- coherent periodic TiO2/HfO2 multilayer in the anatase structure with (001)-oriented layers, 2 and 2 cation planes in turn, stress-free, space group P21/m, the ideal anatase cell's axes a ≤ b, single domain at 0 K and fixed strain: LDA (remark: the same calculation in r2SCAN+rVV10 missed its lab check) mean static dielectric constant ε0 28.5, out-of-plane static dielectric constant 16.5, total (electronic + ionic) dielectric constant along a 41.8, zero-frequency dielectric constant for E ∥ b 26.7, static dielectric constant along c 16.8
- SiH3SiH2SiH2 surface species on a Mo3Si(110) slab with silicon termination: RPBE//rev-vdW-DF2 (remark: the same calculation in rev-vdW-DF2 missed its lab check; an adsorbate has partly split) formation energy referenced to gas-phase SiH4 and H2 -0.87 eV
- pristine (100) surface of TiN, MoO2Cl2 adsorbed on a full inhibitor layer of HCOOH (bound by HCOOH → CHO2* + ½ H2; 5.6 per nm²), 1.78 nm² periodic slab, gas held at 10 Pa: transition-state theory on optB88-vdW//r²SCAN+rVV10 (remark: not checked against measurements; with estimated vibrations) log10 of the equilibrium fractional coverage of the molecular (non-dissociated) precursor state at 400 °C, ignoring its reactions -8.7
- hydroxylated monoclinic-phase HfO2(-111) with a terminal OH density of 2.3 nm⁻², a bridging OH density of 2.3 nm⁻² and 2.3 H2O per nm², etch step *Hf + *OH + HBr(g) → *Hf-Br + H2O(g) (HBr turning OH into H2O), 1.31 nm² surface cell: HSE06-D3(BJ)//r²SCAN+rVV10 (remark: not checked against measurements; no saddle was found) overall barrier height with desorption, max(Ej − Ei) for state j after state i 1.07 eV
- beta-Si3N4 (0001) with 6.0 OH and 6.0 NH groups per nm², tetrakis(dimethylamido)hafnium adsorbed on a full inhibitor layer of bis(dimethylamino)dimethylsilane (bound by SiMe2(NMe2)2 + H* → SiC4H12N* + C2H7N; 2.0 per nm²), less one molecule per cell,, 1.50 nm² periodic slab, gas held at 10 Pa: transition-state theory on HSE06-D3(BJ)//r²SCAN+rVV10 (remark: not checked against measurements; the slab has a lower form; with estimated vibrations) log10 of the equilibrium fractional coverage of the molecular (non-dissociated) precursor state at 250 °C, ignoring its reactions -4.4
- cyclo-C(CH2CH3)CH2CH2CH2CH_ads at the Rh(211) surface: rev-vdW-DF2 shortest C-Rh distance (adsorbate C, surface Rh) 2.14 angstrom, shortest H-Rh distance (adsorbate H, surface Rh) 1.98 angstrom, longest C–C bond in the adsorbed species 1.54 angstrom, r(C–H) within the adsorbate 1.14 angstrom
- gaseous TiFCl2, name: dichlorofluorotitanium: binary-encounter-Bethe (BEB) theory on Hartree-Fock orbitals with an ωB97M-V threshold (remark: not checked against measurements; Hartree-Fock's electronic state may differ from DFT's) peak total electron-impact ionisation cross-section 10.3 Å², electron energy at the ionization cross section maximum 77 eV
- ZnF2 (110), reaction Zn(C2H5)* + F* + Zn(C2H5)2(g) → Zn(C2H5)2* + ZnF(C2H5)(g) at a top Zn atom (originally bonded to 5 F), 1.65 nm² surface cell: HSE06-D3(BJ)//r²SCAN+rVV10 (remark: not checked against measurements; a state may be metastable) ΔE of ligand uptake 1.54 eV
- gaseous ZrEt4⁻, doublet, anion of: tetraethylzirconium: ωB97X-D3(BJ) center-to-ligand Zr-C separation 2.308 angstrom, narrowest C–Zr–C angle 97 deg, maximum bond angle θ(C-Zr-C) 132 deg
- amorphous Ga2O3, reaction Ga-O + H2O → Ga-OH + H-O of one molecule with one Ga-O bond, at one 1.89 Å bond picked for a low transition state, with the attacked Ga bonded to 5 O, and the leaving O to 3 Ga at angles of 103° and 118° to the bond: PBE0-D3(BJ) on r²SCAN+rVV10 geometries (remark: the same calculation in r2SCAN+rVV10 missed its lab check on reaction energies; a learned potential made the glass; other bonds change too; the search is unsure in glasses with a metal) ΔEr with respect to the isolated gas molecule and the empty glass host (exothermic if < 0) -0.60 eV
- amorphous InGaZnO_x (In/Ga/Zn molar ratio 1/2/1), O atom (bonded to 1 In and 2 Ga; 2.97 Å from the defect) at an O vacancy holding two H (charge +2; as one H on metal and a hydroxyl; the missing O was bonded to 1 In, 2 Ga and 1 Zn; nearest metals Ga at 1.7 Å, Ga at 2.2 Å, In at 2.4 Å, Zn at 2.5 Å and Zn at 3.6 Å): LAK on r²SCAN geometries (remark: such values missed their lab check; a learned potential made the glass) ¹⁷O NMR quadrupolar coupling parameter C_Q 5.66 MHz
- isolated neutral Fe–Mo atom pair, ΔE = E_pair − ΣE_atom, lowest electronic state identified: scalar-relativistic r²SCAN (remark: not checked against measurements) pair potential V(r) at r = 0.6 Å 978.8 eV, pair potential V(r) at r = 0.7 Å 528.5 eV, pair potential V(r) at r = 0.8 Å 291.3 eV, pair potential V(r) at r = 0.9 Å 166.2 eV, pair potential V(r) at r = 1 Å 96.91 eV, pair potential V(r) at r = 1.1 Å 56.31 eV
- cyclo[CH(SiH)CHCHCHCH](ads) → cyclo[CH(Si)CHCHCHCH](ads) + H(ads) over Si-terminated TaSi2 (10-12): rev-vdW-DF2 (remark: not checked against measurements) ΔE_rxn (species adsorbed separately) -0.21 eV
- 3-layer stack of BN in Ab Ca Ab stacking, stacking listed bottom to top, anions in uppercase: r²SCAN+rVV10 a (constrained to the monolayer lattice constant aML) 2.498 angstrom, electrostatic potential step Δφ across the slab (vacuum above minus below) 0.0 mV, OOP 2D polarization (positive when pointing up) 0.000 pC/m
- interstitial H in a-InGaZnO4 at a reduced density of 4.75 g/cm³, H bound to Zn/In at 1.71/1.81 Å, q = -1, no O closer to H than the one at 2.57 Å: r2SCAN (remark: a learned potential made the glass; this method's wavenumbers just missed their lab check) ω_max of H (harmonic) 1577 1/cm, q_Bader(H) -0.40 e
- bare Ru(0001) slab, tetrakis(dimethylamido)zirconium adsorbed, 1.01 nm² periodic slab, gas held at 10 Pa: transition-state theory on r²SCAN+rVV10 (remark: crowded by its periodic images) log10 of the equilibrium fractional coverage of the molecular (non-dissociated) precursor state at 250 °C, ignoring its reactions 0.0